{"compound": "Hf5Si4", "space_group": "P63/mcm, No. 193", "system": "Si-site As (AsSi) (8-fold site), 6.25% As doping", "method": "PBEsol", "near-Fermi-level density of states (DOS, window half-width ≈ 0.4 eV) [states/eV per atom]": 0.405}
{"compound": "Ta3CrC4", "space_group": "P4/mmm, No. 123", "system": "Cr-site Fe (FeCr), substitution level 1/4", "method": "r²SCAN", "near-Fermi-level density of states (DOS, window half-width ≈ 0.4 eV) [states/eV per atom]": 0.356, "spin polarization P close to the Fermi level [%]": 5.83, "net spin magnetic moment per cell [Bohr magnetons]": 9.881, "maximum local spin moment [Bohr magnetons]": 2.838}
{"compound": "CrMnAs", "space_group": "P4/nmm, No. 129", "system": "Mn-site vanadium, substitution level 1/8", "method": "PBEsol", "near-Fermi-level density of states (DOS, window half-width ≈ 0.4 eV) [states/eV per atom]": 0.929, "spin polarization P close to the Fermi level [%]": -1.57, "net spin magnetic moment per cell [Bohr magnetons]": 1.571, "maximum local spin moment [Bohr magnetons]": 2.701}
{"compound": "ordered Sc5Sb1.5As1.5", "space_group": "P-62m, No. 189", "system": "neutral Sb self-interstitial (Sb_i), supercell of 32 atoms", "method": "r²SCAN", "near-Fermi-level density of states (DOS, window half-width ≈ 0.4 eV) [states/eV per atom]": 0.732}
{"compound": "SrPt3Ga2", "space_group": "P6/mmm, No. 191", "method": "HSE06", "remark": "doubtful", "near-Fermi-level density of states (DOS, window half-width ≈ 0.4 eV) [states/eV per atom]": 0.172}
{"compound": "Zr10AlSn5", "space_group": "C2, No. 5", "system": "middle pair", "method": "r²SCAN", "near-Fermi-level density of states (DOS, window half-width ≈ 0.4 eV) [states/eV per atom]": 0.567, "energy of the pair relative to the two isolated defects [eV]": 0.034}
{"compound": "NiCu8", "space_group": "I4/mmm, No. 139", "method": "SOGGA", "near-Fermi-level density of states (DOS, window half-width ≈ 0.4 eV) [states/eV per atom]": 0.377}
{"compound": "Ti4Si3Ge", "space_group": "P2/m", "system": "neutral Ge vacancy, 32-atom cell", "method": "rMS-RPBEl", "near-Fermi-level density of states (DOS, window half-width ≈ 0.4 eV) [states/eV per atom]": 0.630}
{"compound": "Ti7CN6", "space_group": "C2/m, No. 12", "method": "r2SCAN+rVV10", "near-Fermi-level density of states (DOS, window half-width ≈ 0.4 eV) [states/eV per atom]": 0.385}
{"compound": "MoNi2Si3", "space_group": "Pmc21, No. 26", "system": "Mo-site Fe (FeMo), substitution level 1/4", "method": "PBEsol+SOC", "near-Fermi-level density of states (DOS, window half-width ≈ 0.4 eV) [states/eV per atom]": 0.329, "net spin magnetic moment per cell [Bohr magnetons]": 1.311, "maximum local spin moment [Bohr magnetons]": 1.110, "largest magnitude of the atomic orbital moment μ_L [Bohr magnetons]": 0.023}
{"compound": "YB2C", "space_group": "Pbam, No. 55", "system": "B-site N (NB) (next to 1 B and 2 C), substitution level 1/16", "method": "r2SCAN+SOC", "near-Fermi-level density of states (DOS, window half-width ≈ 0.4 eV) [states/eV per atom]": 0.207}
{"compound": "YFe2GeP", "space_group": "I4mm, No. 107", "system": "neutral Ge-on-P antisite (GeP), supercell of 25 atoms", "method": "HSE06", "remark": "doubtful: the average over energy may be far from the value at the Fermi level itself, and can even change the other way", "near-Fermi-level density of states (DOS, window half-width ≈ 0.4 eV) [states/eV per atom]": 0.389}
{"compound": "Cu2PSe4", "space_group": "I-42m, No. 121", "system": "Se-site S (SSe), substitution level 1/20", "method": "BEEF-vdW", "near-Fermi-level density of states (DOS, window half-width ≈ 0.4 eV) [states/eV per atom]": 0.659}
{"compound": "Rh3Ni", "space_group": "Fmmm, No. 69", "method": "r²SCAN", "near-Fermi-level density of states (DOS, window half-width ≈ 0.4 eV) [states/eV per atom]": 1.217, "spin polarization P close to the Fermi level [%]": -15.83, "Hill-averaged shear modulus G_H [GPa]": 134.2, "VRH Young's modulus [GPa]": 343.0, "maximum local spin moment [Bohr magnetons]": 0.929, "Poisson's ratio from the Hill-averaged bulk and shear moduli": 0.278}
{"compound": "YAuBi2", "space_group": "P4/mmm", "method": "r²SCAN", "near-Fermi-level density of states (DOS, window half-width ≈ 0.4 eV) [states/eV per atom]": 0.467}
{"compound": "Hf2Pd3Ag", "space_group": "P4mm", "system": "neutral Ag vacancy, 24-atom cell", "method": "HSE06", "near-Fermi-level density of states (DOS, window half-width ≈ 0.4 eV) [states/eV per atom]": 0.365}
{"compound": "Ir4Rh", "space_group": "C2/m, No. 12", "system": "Rh-site Ag (AgRh), substitution level 1/6", "method": "optPBE-vdW", "near-Fermi-level density of states (DOS, window half-width ≈ 0.4 eV) [states/eV per atom]": 1.032}
{"compound": "BaSb3", "space_group": "C2/m, No. 12", "method": "HSE06", "near-Fermi-level density of states (DOS, window half-width ≈ 0.4 eV) [states/eV per atom]": 0.107}
{"compound": "TiBiAl2O6", "space_group": "R3, No. 146", "system": "Ti-site Zr (ZrTi), substitution level 1/4", "method": "r²SCAN", "remark": "doubtful", "near-Fermi-level density of states (DOS, window half-width ≈ 0.4 eV) [states/eV per atom]": 0.144}
{"compound": "Ca2Ir5B4", "space_group": "Fmmm, No. 69", "system": "Ir-site Au (AuIr) (site 3 of 3), substitution level 1/15", "method": "PBEsol", "near-Fermi-level density of states (DOS, window half-width ≈ 0.4 eV) [states/eV per atom]": 0.190}
{"compound": "Mo4ReS5Se5", "space_group": "P1", "system": "As substituting for Se (site 4 of 5), 1 in 10", "method": "TM", "remark": "doubtful: the cells may differ in a second way, such as a distortion that only some of them made, so their differences needn't come from the stated change", "near-Fermi-level density of states (DOS, window half-width ≈ 0.4 eV) [states/eV per atom]": 0.124, "spin polarization P close to the Fermi level [%]": 12.77, "net spin magnetic moment per cell [Bohr magnetons]": 0.918, "maximum local spin moment [Bohr magnetons]": 0.356}
{"compound": "Cu5P2", "space_group": "Ibam, No. 72", "method": "r²SCAN", "near-Fermi-level density of states (DOS, window half-width ≈ 0.4 eV) [states/eV per atom]": 0.269}
{"compound": "ε-FeSi-type nickel monosilicide", "system": "Si-site Sn (SnSi), 25% Sn doping", "method": "vdW-DF3-opt2", "near-Fermi-level density of states (DOS, window half-width ≈ 0.4 eV) [states/eV per atom]": 0.429}
{"compound": "TiSi4TaC6", "space_group": "P3m1", "method": "mTASK", "near-Fermi-level density of states (DOS, window half-width ≈ 0.4 eV) [states/eV per atom]": 0.148}